ScPbIO6 (space group P312), neutral I interstitial, 27-atom cell | hybrid DFT (HSE06) | calculated largest energy gap near the Fermi level 1.047 eV | calculated occupied-unoccupied gap 0.828 eV | net spin magnetic moment per cell 1 μB | largest atomic spin magnetic moment 0.280 μB
ZrTaNi2Ge4 (space group P4mm) | DFT-PBEsol | mean atomic volume 15.1 Å³/atom
(11-20) CaZnPH surface (space group R-3m, rhombohedral), 8.0-Å-thick slab | DFT-PBEsol | ionization potential 4.05 eV
aluminum niobate (space group C2/c, monoclinic) | DFT-PBEsol | mean atomic volume 9.4 Å³/atom
FeIr$_3$ (space group P4/mmm, tetragonal), palladium-on-iron substitution (Pd$_{Fe}$), on 1 of 8 sublattice sites | SevenNet-0 (machine-learned potential) | ΔE$_{sub}$ 0.83 eV
MgSc$_2$ZrO (space group P4/mmm, tetragonal), neutral vacancy on the zirconium sublattice (V$_{Zr}$), 40-atom host supercell, chemical potentials taken from the elemental phases | hybrid DFT (HSE06) (remark: doubtful: it includes the strain energy of another functional's geometry) | defect formation enthalpy ΔH$_f$ 1.18 eV
(11-20) BaIrNiCu surface (space group R3m, rhombohedral), 6.3-Å-thick slab | DFT-PBEsol | mean nearest-neighbour (NN) spacing 2.536 Å | film thickness (nucleus to nucleus) 4.577 Å | shortest interatomic contact 2.356 Å
V2AlC MAX phase (space group P63/mmc), Cd substituting for Al, 1 in 8 | DFT (r2SCAN) | lattice parameter a 2.895 Å | lattice constant c 13.21 Å | mean dopant–neighbour distance over the 12 closest atoms 2.844 Å | relative variation of the volume per atom 1.547 %
CaMg$_2$LaAg$_4$ (space group R-3m, rhombohedral), neutral vacancy on the silver sublattice (V$_{Ag}$) (14-fold site), 32-atom host supercell, chemical potentials taken from the elemental phases | DFT (LDA) (remark: doubtful: it includes the strain energy of another functional's geometry) | defect formation enthalpy ΔH$_f$ 0.70 eV
(100) Ta$_5$Mo surface (space group C2/m, monoclinic), 14.7-Å-thick slab | DFT (r2SCAN) | E$_{vac}$ − E$_F$ 3.79 eV
ordered PtSe$_{1.5}$Te$_{0.5}$ (space group P2/m, monoclinic) | rVV10 | calculated band gap E$_g$ 0.00 eV
FeBi2 (space group I4/mcm), (101) surface, 6.5 Å film | hybrid DFT (HSE06) (remark: doubtful: the result may have an error that comes from the set-up or the analysis) | largest atomic spin magnetic moment 3.170 μB
Mg2STe (space group R3m), (11-20) surface, 8.5 Å film | HISS+SOC | ionization potential 6.35 eV
Ag$_4$In$_5$, (100)-cut slab, thickness ~10 Å, Au replacing the outermost In atoms | rev-vdW-DF2 (remark: doubtful: the cells may differ in a second way, such as a distortion that only some of them made, so their differences needn't come from the stated change) | E$_{vac}$ − E$_F$ 4.43 eV
(11-20) InGa$_3$N$_2$Sb$_2$ surface (space group R3m, rhombohedral), 5.7-Å-thick slab | DFT-PBEsol | E$_{vac}$ − E$_F$ 4.53 eV
(110) NbMo$_3$ surface (space group Fm-3m, cubic), 4.5-Å-thick slab | r2SCAN+D3(BJ)-ATM | E$_{vac}$ − E$_F$ 4.33 eV
(110) Co$_3$Cu surface (space group P4/mmm, tetragonal), 7.0-Å-thick slab | DFT (r2SCAN) | magnetization M 1.38 Bohr magnetons per atom
(110) Ti$_4$AlSb surface (space group C2/m, monoclinic), 3.4-Å-thick slab | DFT (r2SCAN) | E$_{surf}$ 1.98 J/m^2
HgZn$_2$Te$_3$ (space group Cm, monoclinic), chlorine-on-tellurium substitution (Cl$_{Te}$) (site 1 of 6), on 1 of 18 sublattice sites | DFT (r2SCAN) | lattice parameter a 16.43 Å | b-axis length 4.400 Å | lattice constant c 10.60 Å | mean dopant–neighbour distance over the 4 closest atoms 2.864 Å | relative variation of the volume per atom 0.377 %
Sc3Mo4 (space group I4/mmm) | DFT-PBEsol (remark: without LO-TO splitting) | highest phonon wavenumber at q = 0 (without LO–TO splitting) 276 cm^-1
(010) NbW$_3$Mo surface (space group Fmm2, orthorhombic), 4.5-Å-thick slab | DFT-PBEsol | E$_{vac}$ − E$_F$ 4.65 eV
ZrTeSe$_4$ (space group P2/m, monoclinic) | HSE06+D3 | calculated direct band gap 1.262 eV
(001) BiGaO$_3$ surface (space group Pnma, orthorhombic), 10.8-Å-thick slab | N12-SX (remark: doubtful: the cells may differ in a second way, such as a distortion that only some of them made, so their differences needn't come from the stated change) | calculated band gap E$_g$ 3.74 eV
Ag7Zn2Ga2 (space group Imm2) | hybrid DFT (HSE06) (remark: doubtful: it includes the strain energy of another functional's geometry) | formation energy per atom -0.01 eV per atom